Simulation summary

vanadium monoxide (VO) (Pmmn), temperature: 300, mass of: V, mass: 24.3
functional: Boltzmann equation in r2SCAN+U, with V's mass set to 24.3
remark: without scattering by spins
r2SCAN+U Boltzmann-transport lattice thermal conductivity κ_lat at 300 K, averaged over x, y and z, with the mass of one element artificially changed: 109.35 W/(m K)
phonon thermal conductivity κph in the best heat-conducting direction at 300 K with the mass of one atomic species altered (Boltzmann transport, r2SCAN with a Hubbard U correction): 131.67 W/(m K)
lowest directional κL at 300 K (r2SCAN+U, phonon BTE, one element's mass altered): 92.75 W/(m K)
lattice thermal conductivity anisotropy ratio κ_max/κ_min at 300 K (BTE, r2SCAN+U, one element's mass changed): 1.42
average isotopically pure lattice thermal conductivity at 300 K (BTE, r2SCAN+U, atomic mass of one element modified): 109.74 W/(m K)
a-axis lattice thermal conductivity at 300 K (BTE, r2SCAN+U, atomic mass of one element modified): 131.67 W/(m K)